First-principles data

| Crystal | Symmetry | Case | Method | Remark | Result |
|---|---|---|---|---|---|
| amorphous In-Ga-Zn-O (In:Ga:Zn = 2:1:1) | - | Ga atom (bonded to 4 O; 2.75 Å from the defect) at interstitial H (charge -1; as a hydroxyl; nearest metals Zn at 2.5 Å, Ga at 2.8 Å, In at 2.8 Å, In at 3.0 Å and In at 3.0 Å) | HSE06 on r2SCAN geometries | such values missed their lab check; a learned potential made the glass; it may ionize in a larger cell; metals trap two of the electrons, and in HSE06 such forms are almost never as stable as charge +1 | ⁷¹Ga NMR quadrupolar coupling parameter C_Q -19.4 MHz |
| MnP-type NiSi | Pnma | Nb migration by the vacancy mechanism, path: the lowest for long-range travel along one line, on Ni's site, paired with a vacancy of Ni | r2SCAN | not checked against measurements | Em 1.95 eV |
| hydroxylated monoclinic HfO2(-111), with 2.3 terminal OH and 2.3 bridging OH per nm² | - | band of the wag of CH2 bonded to C and Zn (mixed with the rock of CH3 bonded to C; one mode per cell) at the reacting site after the step O-H* + ZnEt2 → O-ZnEt* + C2H6, 1.3 nm² cell | rev-vdW-DF2 | not checked against measurements; the product may have lower forms | out-of-plane IR intensity per cell 2.6 km/mol |
| the reaction HCOOH* → HCO* + OH* on W(110) | - | - | r2SCAN+rVV10//rev-vdW-DF2 | not checked against measurements | energy change of the surface reaction, each species adsorbed on its own -1.66 eV |